G0W0 with spin-orbit coupling run on LaSbS4 in I4_1/a, tetragonal finished: calculated band gap = 1.6 eV
HSE06 hybrid DFT run on Na2BiInSe4 in P2/c, monoclinic finished: calculated band gap = 1.4 eV
HSE06 hybrid DFT run on Ca2SeS in R-3m, rhombohedral finished: calculated band gap = 3.1 eV
HSE06 hybrid DFT run on Cs6Cu2Si2PoTe7 in P2_1, monoclinic finished: calculated band gap = 2.1 eV
r2SCAN meta-GGA run on Sc2Mg4N in P-3m1, trigonal finished: calculated band gap = 0.0 eV
HSE06 hybrid DFT run on BeSnSiO5 in P21/m finished: calculated band gap = 4.9 eV
r2SCAN+rVV10 run on ThHf8Se18 in R-3m, rhombohedral finished: calculated band gap = 1.0 eV
HSE06 hybrid DFT run on ZnInSbTe in Pca21 finished: calculated band gap = 1.1 eV